Compound & System & Theory & Remark & Result \\
\hline
α-Al2O3 & Al monovacancy (V_Al), charge -1, spin 1, about C1 symmetry, nucleus: O with 3 Al at 1.77 to 1.84 Å, 3.12 Å from the atom with the most spin & HSE06 & - & isotropic ¹⁷O HFCC -4.87 MHz; b(¹⁷O) in A∥ = a + 2b -3.99 MHz; site spin magnetisation (Voronoi-cell integration) 0.046 electrons; Ns↑ − Ns↓ in the atom's PAW sphere 0.002 electrons; Np↑ − Np↓ in the atom's PAW sphere 0.042 electrons \\
the fcc Ir(111) / Rh2Si-terminated MnP-type RhSi(101) junction & listed from the bottom up, matched at 12:3 surface cells, strained by up to 1.8%, close-packed rows parallel & PBEsol + spin-orbit coupling + Landauer transport & the same calculation in r2SCAN missed its lab check on sharp joins of pure metals; an idealized interface; may not be converged; sensitive to the cell, as the crystal has few channels & areal resistance 5.84 fΩ m²; mean electron reflectance for upward incidence from the lower Ir 93.6 %; ⟨R⟩ from the top RhSi side 40.7 %; area-normalised Landauer conductance, G/A 0.1151 ×10¹⁵ S/m² \\
single Li atom on freestanding graphene with a divacancy reconstructed into three pentagons and three heptagons & where it lands & r²SCAN+rVV10 & - & Bader charge of Li 0.92 e; Hirshfeld magnetic moment of Li 0.00 Bohr magnetons; M_tot 0 Bohr magnetons; d_min(Li–C) 2.23 Å \\
amorphous indium gallium oxide (In:Ga = 1:1 in atomic ratio) with interstitial oxygen & at a site where it rests at charge 0 as a peroxide ion, with O bonded to Ga at 1.97 Å, In at 2.23 Å, In at 2.53 Å, and O bonded to Ga at 1.85 Å, In at 2.34 Å, Fermi level at the conduction band minimum, against ½O2 & r2SCAN & a learned potential made the glass; not checked against measurements, and a related check on crystals missed; a single hole may be bound too weakly; one site in one model & formation energy at charge -1 0.21 eV \\